* the reaction AlI* + H* → Al* + HI* on Mo(321): rev-vdW-DF2 (remark: this method missed its lab check; no saddle, and the path may rise further; the top lies below the separated reactants or products) energy of the proposed path's top above the separately adsorbed reactants 1.84 eV
* formation of adsorbed HI from ScI* and H*, leaving Sc*, on Al/Sc-terminated Al3Sc(111): r2SCAN+rVV10//rev-vdW-DF2 (remark: the same calculation in rev-vdW-DF2 missed its lab check; no saddle, and the path may rise further; the top lies below the separated reactants or products) energy of the proposed path's top above the separately adsorbed reactants 2.74 eV
* reaction TaI* + H* → Ta* + HI* on N-terminated ε-TaN(10-11): RPBE//rev-vdW-DF2 (remark: no saddle, and the path may rise further) energy of the proposed path's top above the separately adsorbed reactants 3.56 eV
* the reaction Al(N(CH3)2)3* + Co(tmeda)Cl2* → Al(N(CH3)2)3Cl* + Co(tmeda)Cl* on Al/Co-terminated CoAl(110), tmeda: tetramethylethylenediamine: RPBE//rev-vdW-DF2 (remark: may include the slab's own magnetism; close to its periodic image, so may depend on the cell's size; the barrier may be far too high, as the path may not begin at the reactant's lowest pose; no saddle, as the path falls straight to the products) energy of the proposed path's top above the separately adsorbed reactants 1.61 eV
* surface reaction NH3(ads) + O(ads) → NH2(ads) + OH(ads) on N/Ti-terminated TiN(100): r2SCAN+rVV10//rev-vdW-DF2 (remark: the same calculation in rev-vdW-DF2 missed its lab check; a lower minimum lies just before the saddle; no saddle was found on the path; the top lies below the separated reactants or products) energy of the proposed path's top above the separately adsorbed reactants 0.00 eV
* step acac + O → CH3C(O)CHC(CH2)O + OH with all species adsorbed on nickel (111), acac: acetylacetonate: r2SCAN+rVV10//rev-vdW-DF2 (remark: the same calculation in rev-vdW-DF2 missed its lab check; no saddle was found on the path) energy of the proposed path's top above the separately adsorbed reactants 0.99 eV
* elementary step *H2O + *O → 2 *OH on the Si-terminated (111) surface of CoSi2: r2SCAN+rVV10//rev-vdW-DF2 (remark: the same calculation in rev-vdW-DF2 missed its lab check; no saddle, as the path falls straight to the products; the top lies below the separated reactants or products) energy of the proposed path's top above the separately adsorbed reactants -0.25 eV
* reaction Ru(EtCp)2* + O* → Ru(cyclo[C(CHCH3)CHCHCHCH])(EtCp)* + OH* on Ru(0001) precovered with 5.0 O per nm², cell cross-section 1.59 nm^2: r2SCAN+rVV10//rev-vdW-DF2 (remark: the same calculation in rev-vdW-DF2 missed its lab check on clean surfaces' barriers; no saddle, and the path may rise further) energy of the proposed path's top above the separately adsorbed reactants 1.50 eV
* surface step NH3* + O* ⟶ NH2* + OH* on NiSi2(111) terminated by Si: r2SCAN+rVV10//rev-vdW-DF2 (remark: the same calculation in rev-vdW-DF2 missed its lab check; no saddle, as the path falls straight to the products; the top lies below the separated reactants or products) energy of the proposed path's top above the separately adsorbed reactants -0.73 eV
* surface reaction HI* + O* → OH* + I* on the Al/Ni-terminated NiAl(110) surface: RPBE//rev-vdW-DF2 (remark: no saddle, as the path falls straight to the products) energy of the proposed path's top above the separately adsorbed reactants 0.03 eV
* formation of MoO2(NH2)* and HBr* from MoO2(NH2)Br* and H* on the (001) facet of β-Mo2N terminated by both molybdenum and nitrogen: r2SCAN+rVV10//rev-vdW-DF2 (remark: the same calculation in rev-vdW-DF2 missed its lab check; the program warned about an electronic state; probably too high; no saddle, and the path may rise further; the top lies below the separated reactants or products) energy of the proposed path's top above the separately adsorbed reactants 2.34 eV
* elementary step *IrCl(CO)3 + *AlH3 → *Ir(CO)3 + *AlH3Cl on the Ir(111) surface: rev-vdW-DF2 (remark: this method missed its lab check; a bond is so stretched that an adsorbate may be little more than its pieces; the barrier may be far too high, as the path may not begin at the reactant's lowest pose; no saddle, as the path falls straight to the products) energy of the proposed path's top above the separately adsorbed reactants 0.65 eV
* reaction RhCp(CO)2* + H* → Rh(CO)2* + CpH* on Rh(111) precovered with 12.7 H per nm², cell cross-section 1.57 nm^2: RPBE//rev-vdW-DF2 (remark: the barrier may be too high, as the path starts above the reactants' lowest state; no saddle was found on the path) energy of the proposed path's top above the separately adsorbed reactants 1.91 eV
* surface reaction Ta(CH3)3Cl2(ads) + AlCl2(ads) → Ta(CH3)3Cl(ads) + AlCl3(ads) on Al-terminated Al3Ta(110): rev-vdW-DF2 (remark: this method missed its lab check; an adsorbed state has a lower form, perhaps behind a barrier; the barrier may be too low, as DFT didn't follow the whole path; no saddle, as the path falls straight to the products) energy of the proposed path's top above the separately adsorbed reactants 0.33 eV
* conversion of adsorbed Al(CH3)2Cl and adsorbed RhF6 into adsorbed Al(CH3)2ClF and adsorbed RhF5 on Al/Rh-terminated RhAl(110): RPBE//rev-vdW-DF2 (remark: no saddle, as the path falls straight to the products; further bonds break past the saddle; the top lies below the separated reactants or products) energy of the proposed path's top above the separately adsorbed reactants -0.94 eV
* the reaction HCl* + O* → OH* + Cl* on Al-terminated Al3Ti(110): rev-vdW-DF2 (remark: this method missed its lab check; a lower minimum lies just before the saddle; no saddle was found on the path; the top lies below the separated reactants or products) energy of the proposed path's top above the separately adsorbed reactants -0.14 eV
* the reaction NH3* + O* → NH2* + OH* on Si-terminated PtSi(011) (axes b < a < c): r2SCAN+rVV10//rev-vdW-DF2 (remark: the same calculation in rev-vdW-DF2 missed its lab check; the surface itself rearranges; no saddle, as the path falls straight to the products; the top lies below the separated reactants or products) energy of the proposed path's top above the separately adsorbed reactants -0.29 eV
* the reaction Ni(tmeda)Cl2* + SiH3* → Ni(tmeda)Cl* + SiH3Cl* on Ni/Si-terminated NiSi(111), tmeda: tetramethylethylenediamine: rev-vdW-DF2 (remark: this method missed its lab check; no saddle, as the path falls straight to the products; further bonds break past the saddle) energy of the proposed path's top above the separately adsorbed reactants 0.82 eV
* elementary step *CoCl2 + *SiH3 → *CoCl + *SiH3Cl on the Co(0001) surface: optB88-vdW//rev-vdW-DF2 (remark: the same calculation in rev-vdW-DF2 missed its lab check; no saddle was found on the path; a reactant or product has no intact minimum) energy of the proposed path's top above the separately adsorbed reactants 2.23 eV
* reaction AlH3* + CuI* → AlH3I* + Cu* on Cu(111): rev-vdW-DF2 (remark: this method missed its lab check; close to its periodic image, so may depend on the cell's size; the barrier may be too low, as DFT didn't follow the whole path; a lower minimum lies just before the saddle; no saddle was found on the path) energy of the proposed path's top above the separately adsorbed reactants 0.30 eV
* the reaction TiI* + H* → Ti* + HI* on Al-terminated γ-TiAl(110): rev-vdW-DF2 (remark: this method missed its lab check; no saddle was found on the path; the top lies below the separated reactants or products) energy of the proposed path's top above the separately adsorbed reactants 2.53 eV
* the reaction AlH3Cl* + RuCl3* → RuHCl3* + AlH2Cl* on Al-terminated RuAl(100): r2SCAN+rVV10//rev-vdW-DF2 (remark: the same calculation in rev-vdW-DF2 missed its lab check; a bond is so stretched that an adsorbate may be little more than its pieces; the barrier may be far too high, as the path may not begin at the reactant's lowest pose; no saddle was found on the path) energy of the proposed path's top above the separately adsorbed reactants 0.88 eV
* reaction CoH* + H* → Co* + H2* on Co/Si-terminated CoSi(100): RPBE//rev-vdW-DF2 (remark: no saddle was found on the path) energy of the proposed path's top above the separately adsorbed reactants 0.38 eV
* reaction ScI3* + H* → ScI2* + HI* on Sc/Si-terminated ScSi(010) (axes c < a < b): optB88-vdW//rev-vdW-DF2 (remark: the same calculation in rev-vdW-DF2 missed its lab check; close to its periodic image, so may depend on the cell's size; no saddle, and the path may rise further; the top lies below the separated reactants or products) energy of the proposed path's top above the separately adsorbed reactants 2.84 eV